Computed values

crystal & symmetry & system & method & remark & surface energy γ [J/m²] \\
\hline
As2Ir2Sr & I4/mmm, No. 139 & (100) surface, film thickness 8.1 Å & DFT (PBEsol) & - & 1.02 \\
ordered Rb0.5Li0.5Br & P4/nmm, No. 129 & (001) surface, film thickness 9.6 Å & HSE06 hybrid DFT & - & 0.09 \\
Ag3CuIn & Pnma & (100) surface, 3.5 Å film & HSE06 hybrid DFT & doubtful: it includes the strain energy of another functional's geometry & 0.94 \\
Ti2CAs & R-3m & (11-20) surface, 7.9 Å film & PET-OMAD-S (machine-learned potential) & - & 2.22 \\
Nb5Te4 & I4/m, No. 87 & (110) surface, film thickness 14.5 Å & SOGGA & doubtful: it includes the strain energy of another functional's geometry & 0.56 \\
half-Heusler HfRuSb & - & (110) surface, film thickness 13.2 Å & r2SCAN meta-GGA & - & 1.54 \\
Mn2VS4 & C2/m & (001) surface, 10.4 Å film & PET-OMat-S (machine-learned potential) & - & 1.11 \\
AgCdInSe3 & Cm, No. 8 & (010) surface, film thickness 4.3 Å & MACE-MPA-0+D3(BJ) (machine-learned potential) & - & 0.40 \\